First-principles data

| compound | space group | theory | remark | energy of formation [eV per atom] |
|---|---|---|---|---|
| Zn2Mn3Y3N2 | R-3m | HSE06 hybrid DFT | - | -0.46 |
| RhHfP | Pnma | OFR2 | doubtful: it includes the strain energy of another functional's geometry | -1.25 |
| GaAl2Co4Mn | Pmmm | PET-OMat-S (machine-learned potential) | - | -0.39 |
| SnIn2Pd6Sb | P-6m2 | r2SCAN meta-GGA | - | -0.43 |
| Ca9Te2SeC9 | P-62m | PBEsol+D3(BJ) | doubtful: it includes the strain energy of another functional's geometry | -0.52 |
| AuPd2Te6 | P-31m | PET-OMAD-S (machine-learned potential) | - | -0.26 |
| Bi3InTe6 | R3m | rev-vdW-DF2 | - | -0.23 |
| Rb2NaCoH6 | P-3m1 | DFT (PBEsol) | - | -0.26 |
| Pt5Ni2Si2Ge2 | P3m1 | PET-OMat-S (machine-learned potential) | - | -0.41 |
| Y4AgLi3Se8 | P-3m1 | DFT (PBEsol) | - | -1.57 |
| W2VSnS8 | Imm2 | HSE06+D3(BJ) | - | -0.76 |
| In5Ga3S8 | P3m1 | r2SCAN+D3(BJ) | - | -0.75 |